Calculated properties

At the rVV10 level, C₈H₈N₄O₂ in P2₁/c (external pressure of 0.5 GPa) shows a calculated Eg (direct) of 4.191 eV.

According to HSE06+D3, InLuCl₂Br₄ in C2 has a calculated Eg (direct) of 4.145 eV.

At the rev-vdW-DF2 level, C₆NH₆Br₃ in P2₁/m shows a calculated Eg (direct) of 3.404 eV.

At the HSE06 level, Pb₂CaTe₃ in Immm (-0.5% axial strain in the [010] direction) shows a calculated Eg (direct) of 1.883 eV.

According to HSE06, Ga5Al3AsSb7 in Pmm2 has a calculated Eg (direct) of 1.033 eV.

At the r²SCAN0 level, C₁₀H₁₂N₂O₈Se₂ in P1̄ (fixed C₁₀H₁₂N₂O₈S₂ cell) shows a calculated Eg (direct) of 6.138 eV.

At the M11 level, HfBa₂STe₂Se in Immm shows a calculated Eg (direct) of 5.391 eV.

At the vdW-DF-cx level, MgCd2Cl6 in C2/m shows a calculated Eg (direct) of 3.869 eV.